First-principles data

LAK gives interstitial B in amorphous HfO2 and amorphous SiO2 layers between TiN(001) electrodes, with O in excess by 1.7 per nm² (1.5 Å from the electrode's outer plane at interface 1 (with the amorphous HfO2), 8.6×10¹³ per cm²) (remark: one site in one model; includes a wider rearrangement of the stack; only its sign was checked against measurements) a shift of the electron barrier (positive if the effective work function rises) of -0.47 eV.

LAK predicts that F on N's site in a stack of monoclinic HfO2(010) between TiN(001) electrodes with 7.5 more O per nm² (in the electrode's outer plane at interface 1, at a site bonded to 5 Ti, 9.4×10¹³ per cm²) (remark: one site in one model; includes a wider rearrangement of the stack; only its sign was checked against measurements) has a shift of the electron barrier (positive if the effective work function rises) of 0.07 eV.